With r²SCAN, we obtain for ordered Hf0.6Zr0.4N [#71] ((100) in-plane biaxial strain of +2%) (remark: doubtful) a strain-induced change in total energy of 14.73 meV/atom.

Calculations on Pb4SSeTe2 [#6] with LDA (remark: doubtful) yield a hole effective mass (harmonic mean over directions) of 0.136 m_e.